DFT results

1. amorphous Ta0.7Sc0.3O2.2 deposited on 4H-SiC: r2SCAN with hybrid band edges (remark: a learned potential made the glass) hole barrier 2.204 eV
2. LaRhO3(001) on top of ZnAs(010): r2SCAN+rVV10 work of separation 1.57 J/m², shortest distance across 1.81 Å, interface dipole 0.20 eV
3. amorphous Sn0.2Hf0.8O2 deposited on 4H-SiC: r²SCAN (remark: a learned potential made the glass) insulator density 8.235 g/cm³, insulator's optical permittivity 3.990
4. NiAl(110) on top of BaO2(001): r2SCAN+rVV10 shortest distance across 1.71 Å, interface dipole 0.29 eV
5. Nb5Si3/Si(100) metal-semiconductor junction, with segregated Zr: r²SCAN interface energy 1.11 J/m²
6. FeNi(100) on top of CoCr2O4(110): r2SCAN+rVV10 (remark: this method failed a lab check: work of separation) work of separation 2.07 J/m²
7. YPd3(110) on top of LiRhO2(10-14): r2SCAN+rVV10 (remark: this method failed a lab check: work of separation) work of separation 2.39 J/m²
8. NiSi(001) on top of FeP2(010): r2SCAN+rVV10 shortest distance across 2.27 Å, interface dipole -0.61 eV
9. Sb(0001) on top of trigonal La2O3(0001): r2SCAN+rVV10 (remark: this method failed a lab check: work of separation) work of separation 0.33 J/m²
10. Fm-3m CaF2(111) on Fm-3m CoSi2(111): r2SCAN+rVV10 (remark: this method missed its lab check) static permittivity of the film along the normal 6.92
11. TaAl3/AlN(10-10) metal-semiconductor junction: r2SCAN with HSE06 band edges (remark: this method failed its lab check) electron barrier 2.46 eV, hole barrier 3.14 eV
12. Ni4B3/InGaAs2(001) metal-semiconductor junction: r²SCAN interface energy 1.30 J/m²
13. Ga0.5In0.5As/In0.375Al0.125Ga0.5As heterostructure (substrate: InP(001)): HSE06 + spin-orbit coupling electron barrier from the first layer into the second 0.174 eV, hole barrier from the first layer into the second 0.017 eV, theoretical first layer's gap 0.652 eV, theoretical second layer's gap 0.843 eV
14. SbI3/In2Se3-tet heterobilayer: HSE06 with r2SCAN's spin-orbit shift theoretical lower sheet's gap 1.504 eV, theoretical upper sheet's gap 2.416 eV
15. MoSSe on MoSeTe: r2SCAN+rVV10 with HSE06 band edges electron barrier from the lower sheet into the upper -0.200 eV
16. amorphous Al0.9Hf0.1O1.55 deposited on GaAs: r2SCAN with hybrid band edges (remark: a learned potential made the glass; this method failed its lab check) electron barrier 2.441 eV, hole barrier 3.434 eV
17. V2C/AlGaAs2(001) metal-semiconductor junction: r²SCAN interface energy 1.64 J/m²
18. Sb/AlGaSb2(001) metal-semiconductor junction: r²SCAN interface energy 0.69 J/m²
19. Ta2Te3(20-1) on top of AlGa3N4(010) [wurtzite (11-20)]: r2SCAN+rVV10 shortest distance across 2.85 Å, interface dipole -0.27 eV
20. Sc2Te3(001) on top of SiSe2(010): r2SCAN+rVV10 work of separation 0.21 J/m², shortest distance across 2.92 Å, interface dipole 0.56 eV
21. amorphous Y0.9Ti0.1O1.55 deposited on GaN: r2SCAN with hybrid band edges (remark: a learned potential made the glass) hole barrier 0.994 eV
22. SrPd5(0001) on top of NaLuS2(10-14): r2SCAN+rVV10 shortest distance across 2.32 Å, interface dipole 1.26 eV
23. Ba0.5Sr0.5Hf0.5Sn0.5O3/SrZrO3 heterostructure (substrate: SrZrO3(001)): a dielectric-dependent hybrid + spin-orbit coupling (remark: this method failed a lab check: barrier for electrons) electron barrier from the first layer into the second -0.625 eV
24. I-42d AgInS2(110) on Pnma PrScO3(100): r2SCAN+rVV10 with HSE06 band edges (remark: 4f levels left out) valence offset (film less substrate) 1.62 eV, conduction offset (film less substrate) -3.00 eV
25. 1L-α-In2Se3 (octahedral In down)/Sc(0001) interface: r2SCAN+rVV10 (remark: the sheet didn't stay whole) unrelaxed work of separation 7.192 J/m², spacing 1.285 Å, work function of the contact 3.564 eV, change of vacuum level on adding the sheet 0.620 eV
26. HfH2/Ge(111) metal-semiconductor junction: r²SCAN interface energy 0.79 J/m²
27. ErAu/ZnO(10-10) metal-semiconductor junction: r²SCAN interface energy -3.83 J/m²
28. Ti2In5/Si(111) metal-semiconductor junction: r²SCAN interface energy 0.86 J/m²
29. NbPtSi/GaN(000-1) metal-semiconductor junction: r2SCAN with HSE06 band edges (remark: this method failed its lab check) electron barrier 0.57 eV, hole barrier 2.58 eV
30. In0.5625Al0.4375As/InAs on InP(001): HSE06 + spin-orbit coupling electron barrier from the first layer into the second -0.612 eV, hole barrier from the first layer into the second -0.363 eV, theoretical first layer's gap 1.293 eV, theoretical second layer's gap 0.319 eV
31. Zn(0001) deposited on ThO2(111) (fluorite type): r2SCAN+rVV10 spacing 2.53 Å
32. Rh/4H-SiC(000-1) metal-semiconductor junction: r²SCAN interface energy -0.32 J/m²